DFT results

| crystal | symmetry | expt. | functional | result |
|---|---|---|---|---|
| L12 TiCo3 | Pm-3m, no. 221 | - | PET-OMat-S (machine-learned potential) | Voigt–Reuss–Hill shear modulus 79.30 GPa; E_Hill 207.0 GPa; elastic modulus C11 225.9 GPa; elastic modulus C12 152.4 GPa; elastic modulus C44 132.0 GPa |
| zirconium(IV) silicate | P21/c, no. 14 | ZrSiO4 (phase not stated): electronic permittivity = 3.8 (from refractive index squared); ZrSiO4 (zircon, I41/amd): refractive index = 1.93 (at 589 nm, single value listed) | DFT (r2SCAN) | lowest ω_opt(Γ) (< 0 if imaginary) -97.46 cm⁻¹; ε_∞ (isotropic average) 4.329; long-wavelength refractive index n_∞ averaged over polarisation directions 2.081 |